Q: What does r2SCAN give for the (20-1) surface of Ba2GaGeP (P21/m)?
A: The surface energy γ is 0.44 J/m².

Task: estimate the r2SCAN result for AlTiN₂ (101̄4) (R3̄m).
Answer: surface energy γ 1.51 J/m²